Calculated properties

formula	case	method	remark	binding energy (positive if bound) relative to interstitial H 5.7 Å into the amorphous Si3N4 (Fermi level at mid-gap of Al0.25Ga0.75N) [eV]	binding energy (positive if bound) relative to interstitial H 5.7 Å into the amorphous Si3N4 (Fermi level at the CBM of Al0.25Ga0.75N) [eV]
N dangling bond plus added H (two Si back-bonds) near the Si3N4/Al0.25Ga0.75N polar-face interfaces	a-Si3N4, 3.3 Å from interface 1 on metal-polar Al0.25Ga0.75N(0001)	HSE06 hybrid DFT	one site in one model; the defect moves or rebonds away from this site; a lower structure may be missing; not checked against measurements	1.32	-1.22